First-principles data

formula  system  theory  remark  result
amorphous In-Ga-Zn oxide (In:Ga:Zn = 3:2:1)  O atom (bonded to 2 In and 1 Zn; to 3 In without the defect; 3.32 Å from the defect) at an O vacancy (charge 0; the missing O was bonded to 4 In; nearest metals In at 1.7 Å, In at 2.1 Å, In at 2.1 Å, In at 2.3 Å and Ga at 3.3 Å)  HSE06 on r2SCAN geometries  such values missed their lab check; a learned potential made the glass  nuclear quadrupole coupling constant C_Q of ¹⁷O 5.63 MHz
W_i in a-SiCN:H ([H] = 21 at.%)  for q = +1, averaged over cells with only the lowest-energy site of each counted  r2SCAN  the glass is a bond-switching model; the guest binds to a flaw of the glass in some cells  Bader charge of W 1.80 e; net spin magnetization 1 μB
bare cubic TaN(100), distorted  C atom (bonded to O and 2 C, and to Ta of the surface) of intact adsorbed acetone, coverage 0.65 per nm²  PBEsol ΔSCF on r2SCAN+rVV10 geometries  its lab check passed, but had no case like this; the thin slab distorts; the surface is metastable, as it has a lower form; the slab is probably too thin, so it may be 0.4 eV off  C 1s core-level binding energy relative to EF (calibrated against one experimental peak) 285.11 eV
an N dangling bond (backed by two Si) near the interface of Si3N4 on Si(001)  3.0 Å into the amorphous Si3N4 from interface 1, total charge 0, reaction: N-H + H′2 → N-H′ + HH′  r2SCAN  one path at one site in one model; the products have a lower arrangement; not checked against measurements  FS energy vs. lone neutral passivated center and H2(g) 0.72 eV